We ran r2SCAN on HSE06 geometries on the (La_Hf + N_O) complex in monoclinic HfO₂ (charge -1, spin 1/2, on the O site with 4 Hf at a mean 2.20 Å, about C1 symmetry, nucleus: O with 3 Hf at 2.05 to 2.15 Å, 2.79 Å from the atom with the most spin) (remark: this charge is never the stable one) and found that its ¹⁷O quadrupole coupling constant is -0.55 MHz and its atomic spin population (Voronoi partitioning) is 0.036 electrons.